Calculated properties

According to PBEsol+D3(BJ), a sheet of SiSSe in P3m1 (3 monolayers) has an electron effective mass of 0.26 m_e.
According to r2SCAN+rVV10, a (001)-oriented surface of CoFe4 in I4/mmm (thickness t = 21.1 Å) has a magnetization M of 2.54 μB per atom.
According to DFT-PBE, a (100)-oriented surface of NbTaN in P4/nmm (thickness t = 7.8 Å) (remark: doubtful: it includes the strain energy of another functional's geometry) has a surface energy γ of 2.37 J/m2.
At the PET-OMat-S (machine-learned potential) level, TaYBe2Si2 in P-3m1 shows a compression modulus of 133 GPa.
At the DFT-PBE level, a (110)-oriented surface of Al2PdAg in Fm-3m (thickness t = 6.6 Å) shows a work function of 4.67 eV.
At the DFT-PBE level, Zn substituting for Ga (site 2 of 3) in Ga3Al4As7 in Cm (1 in 9) (remark: doubtful) shows an energy of substitution of 0.75 eV.
At the DFT-r2SCAN level, a sheet of boron phosphide (BP) in P-6m2 (2 monolayers) (remark: doubtful) shows an ionization energy of 5.37 eV.
According to DFT-HSE06, a (100)-oriented surface of In3P2Sb in I-4m2 (thickness t = 10.8 Å) has a calculated minimum direct band gap of 1.278 eV.
At the HSE06@PBE level, Bi4S4I3Cl in Pm shows a calculated E_g of 2.38 eV.
According to DFT (LDA), the (11-20) surface of MnHgSeTe in P3m1 (6.6 Å film) (remark: not the ground state) has an electron affinity χ of 4.70 eV.
According to SevenNet-0 (machine-learned potential), InNi2Sb in Pmn2_1 has a compression modulus of 107 GPa.
At the DFT-PBEsol level, ordered Al0.5Ga0.5Sb in P-4m2 (remark: doubtful: it includes the strain energy of another functional's geometry) shows an excess enthalpy over a mechanical mixture of F-43m GaSb and F-43m AlSb of 3.956 meV/atom.
At the PW91 level, a (100)-oriented surface of TiHfN in Pmn2_1 (thickness t = 7.9 Å) shows an electronic density of states near the Fermi level (within about 0.2 eV) of 0.817 states/eV per atom.
According to WC, a neutral C vacancy in CV2 in P-3m1 (27-atom cell, V-rich) (remark: doubtful: it includes the strain energy of another functional's geometry) has a formation energy E_f of 1.01 eV.
At the DFT (LDA) level, mercury gallium selenide (HgGa2Se4) in C2 shows a calculated E_g of 0.85 eV. Experiment gives HgGa2Se4 (I-4) a band gap of 1.95 eV (300 K, unpolarized, optical absorption).
According to PBE+D3, N incorporated on the C sublattice (N_C) in Si2CGe in P6_3mc (substituted fraction x = 1/8) has an electronic density of states near the Fermi level (within about 0.4 eV) of 0.198 states/eV per atom.
At the DFT (LDA) level, a (11-20)-oriented surface of PbCd in R-3m (thickness t = 6.8 Å) shows an electronic density of states near the Fermi level (within about 0.2 eV) of 0.446 states/eV per atom.
At the DFT (LDA) level, a sheet of ZnSnS2 in R3m (4 monolayers) shows a calculated minimum direct band gap of 0.596 eV.
According to DFT (LDA), Pt5PdGe3 in Amm2 has an electronic density of states near the Fermi level (within about 0.2 eV) of 0.214 states/eV per atom.
According to DFT-PBE, a (100)-oriented surface of ReNbSi4 in C2/m (thickness t = 7.9 Å) has a work function of 4.81 eV.
At the DFT-PBE level, a sheet of VHfS4 in P2/m (1 layer) shows a work function of 5.94 eV.
According to SevenNet-0 (machine-learned potential), ordered GeS0.5Te0.5 in Cm (remark: doubtful: it relaxed to a cell whose proportions differ from the given one's by over 8%) has a V/N of 26.7 Å^3/atom.
At the DFT-r2SCAN level, Te incorporated on the Se sublattice (Te_Se) (site 2 of 3) in ordered CdS0.25Se0.75 in P3m1 (substituted fraction x = 1/12) shows an energy of substitution of 0.54 eV.
At the HSE06@PBE level, the (100) surface of Ga2AlNP2 in Imm2 (3.6 Å film) shows an electron affinity χ of 3.75 eV.
According to DFT-PBE, Pb2SrBaS4O16 in Pm has a hole conductivity effective mass (directional harmonic mean) of 2.148 m_e and an excess enthalpy over a mechanical mixture of Pmc21 BaPbS2O8 and Pmc21 SrPbS2O8 of 0.102 meV/atom.
According to DFT-r2SCAN, L12 scandium trialuminide has an electronic density of states near the Fermi level (within about 0.4 eV) of 0.294 states/eV per atom.
At the HSE06@PBE level, a (100)-oriented surface of t-zirconia (thickness t = 7.2 Å) shows an ionization energy of 7.04 eV.
According to DFT-r2SCAN, scandium aluminate (ScAlO3) in R3c (remark: doubtful: it includes the strain energy of another functional's geometry) has an enthalpy of formation of -3.57 eV atom⁻¹.
According to DFT (LDA), Si4GeC3 in P-43m has an enthalpy of formation of 0.21 eV atom⁻¹.
At the HSE06@PBE level, the (010) surface of BeZnSTe in Cm (5.8 Å film) shows an electron affinity χ of 3.77 eV.
At the DFT-PBEsol level, a (010)-oriented surface of Nb2Ta2HfC5 in Imm2 (thickness t = 6.7 Å) shows a work function of 3.49 eV.
According to DFT-r2SCAN, Ga incorporated on the Zn sublattice (Ga_Zn) (site 2 of 5) in ordered ZnS0.2Te0.8 in R3m (substituted fraction x = 1/20) (remark: doubtful: the moment doesn't fit the electron count, so bands are partly filled on this k-mesh) has a M_tot per cell of 0.781 Bohr magnetons and a maximum site-projected spin moment of 0.215 Bohr magnetons.